Calculated properties

rhombohedral MgScAlO4 (space group R3m, no. 160) / the study of doping limits (r²SCAN, against HSE06's band edges) / n-type pinning energy below the CBM 1.39 eV / p-type doping limit relative to the valence band maximum 2.50 eV
monoclinic Tm2(CN2)3 / the study of doping limits (r²SCAN+rVV10, against HSE06's band edges) / n-type pinning energy below the CBM -0.09 eV / p-type doping limit relative to the valence band maximum 0.87 eV / larger of the n-type and p-type doping limits 0.87 eV